Simulation summary

[PBEsol ΔSCF on r²SCAN+rVV10 geometries] hydroxylated (0001) slab of wurtzite ZnO (bridging OH: 5.6 nm⁻²), surface Zn atom (bonded to 3 O, and to N of the adsorbate; 1.2 Å below the adsorbate-free surface's top heavy atom; one of 2 alike) beside the adsorbed product of the step OH* + NH3 → NH2* + H2O, adsorption density 0.92 nm⁻² (remark: the slab has an unscreened polarization field; the slab's own field lowers the top's lines by roughly 0.2 eV against the substrate's; its calibration, in a metal, may not carry over; the product may have lower forms): core-level Zn 2p3/2 binding energy (from the vacuum level of the adsorbate-free surface, calibrated to one measured line) = 1024.19 eV